Calculated properties

crystal & case & method & remark & log10 of the prefactor of the reaction from the adsorbed state in s⁻¹ (250 °C) & log10 of the rate constant of the reaction from the adsorbed state in s⁻¹ (250 °C) \\
\hline
a-SiO$_{2}$ (4.1 OH/nm²) & reaction O-H* + Mo(NtBu)2(NMe2)2 → O-Mo(NtBu)2(NMe2)* + HNMe2 (Mo(NtBu)2(NMe2)2 = bis(tert-butylimido)bis(dimethylamido)molybdenum) at a full inhibitor layer of butylphosphonic acid (bound by BuPO3H2 + OH* → PC4H10O3* + H2O; 3.4 per nm²), 1.45 nm² periodic slab, gas held at 10 Pa & transition-state theory on r2SCAN+rVV10 & not checked against measurements; from a constrained structure, not a true saddle; one patch of a glass that a learned potential made; the slab has a lower form; with estimated vibrations & 7.8 & -38.2 \\
a-HfO$_{2}$ (6.7 OH/nm²) & reaction [C6H13S]* + HfCl4 → Cl* + [C6H13S]HfCl3 at a full inhibitor layer of hexanethiol (bound by HexSH + OH* → C6H13S* + H2O; 4.2 per nm²), less one molecule per cell,, 1.19 nm² periodic slab, gas held at 10 Pa & transition-state theory on r2SCAN+rVV10 & not checked against measurements; a lower path may exist; from a constrained structure, not a true saddle; one patch of a glass that a learned potential made; the products lie above the transition state; the top may be a constrained point on the way into the layer; with estimated vibrations & 13.5 & -0.5 \\